r²SCAN+U run on CrNb3O24P6 (R3) finished: electron DOS mass mde = 8.1 m0, effective density of states in the conduction band at 300 K = 5.8e+20 cm⁻³, energy offset of the next same-spin conduction band = 0.00 eV, exchange splitting between the conduction band minima of the two spin channels = 0.01 eV, density of states effective mass of holes = 23 m0, effective density of states in the valence band at 300 K = 2.7e+21 cm⁻³
r²SCAN run on Cu9Mg2Pr (P6_3/mmc) finished: CIELAB lightness L* = 84, CIE a* = 7, CIELAB yellow-blue coordinate b* = 6, chroma C* = 9
r²SCAN+U run on mullite-type Mn2NdO5 (remark: 4f levels left out) finished: formation energy relative to the convex hull = 0.0 meV/atom, ρ_calc = 5.96 g cm⁻³, net magnetisation without the 4f contribution = 0.00 μB per formula unit; vs measured: density 5.98 g/cm³ (X-ray)
r²SCAN run on CaCuMg14O16 (Pmmm) finished: effective mass of electrons = 5.00 m0
r²SCAN run on Cu4Ir2La3 (C2/m) finished: compression modulus = 89 GPa
r²SCAN+U run on F6FeFrNi (Imma) finished: electric field gradient (EFG) Vzz at francium nuclei = 2.78 ×10²¹ V/m², EFG asymmetry parameter η at the Fr site = 0.25, electric field gradient (EFG) Vzz at nickel nuclei = -3.54 ×10²¹ V/m², EFG asymmetry parameter η at the Ni site = 0.00, absolute value of the nuclear quadrupole coupling constant of nickel = 13.8 MHz, frequency of the uppermost Ni NQR line = 6.92 MHz
r²SCAN run on Mn2ScSe3 (C2/m) finished: atomic volume = 20 A^3/atom
r²SCAN+rVV10 run on Ba5P4 (Pnma) finished: ratio of bulk modulus to shear modulus = 1.93, compressional wave velocity = 3.67 km/s, S-wave velocity VS = 2.03 km/s, mean acoustic wave velocity = 2.26 km/s, ΘD = 212 K, amorphous limit of the lattice thermal conductivity = 0.42 W/m·K